[MACE-MPA-0 (machine-learned potential)] Pd2Cu2Sn (I4mm): atomic volume = 15.4 Å^3/atom